{"compound": "Bi2 I1 O4 Y1", "space_group": "P4/mmm", "method": "G0W0@r²SCAN (with r²SCAN's spin-orbit coupling added)", "calculated direct QP gap (G₀W₀+SOC) [eV]": 2.56, "calculated G₀W₀+SOC gap difference Eg(direct) − Eg(fundamental) [eV]": 0.27}
{"compound": "monoclinic K2SnBr6", "method": "r²SCAN+rVV10", "remark": "without LO-TO splitting", "ω_max(Γ) [cm^-1]": 219}
{"compound": "AlPO4", "space_group": "C2/c", "method": "r²SCAN+rVV10", "magnetization M [μB per atom]": 0.00}
{"compound": "F1 I1 N2 Sr4", "space_group": "R-3m", "method": "r²SCAN", "high-frequency relative permittivity": 4.72, "wavenumber of the lowest optical phonon at the Γ point [cm^-1]": 44, "highest phonon frequency at Γ with the non-analytical term correction [cm^-1]": 445, "average frequency ω_avg of the polar lattice vibrations [cm^-1]": 119}
{"compound": "Br2 Cs1 Cu1", "space_group": "I-4m2", "method": "r²SCAN+rVV10", "E_f [eV/atom]": -1.18}
{"compound": "H1 Mo1 O4 Rb1", "space_group": "P1", "method": "r²SCAN", "magnetization M [μB per atom]": 0.00}
{"compound": "Na1 P1 Sn1", "space_group": "P6_3mc", "method": "r²SCAN", "high-frequency relative permittivity": 8.97, "frequency of the lowest-lying optical mode [cm^-1]": 37, "highest phonon frequency at Γ with the non-analytical term correction [cm^-1]": 323, "in-phase vibration frequency of Na and its periodic replicas [cm^-1]": 130}
{"compound": "ZrTiO4", "space_group": "P21212", "method": "r²SCAN", "maximum thickness-extensional electromechanical coupling k_t² [%]": 0.0, "highest longitudinal piezoelectric charge constant [pC/N]": 0.6, "maximum longitudinal piezoelectric stress coefficient [C/m2]": 0.01, "highest e31,f of a substrate-clamped film [C/m2]": 0.65, "g33,max [mV m/N]": 1.0, "maximum energy harvesting figure of merit e31,f²/ε [GPa]": 1.8}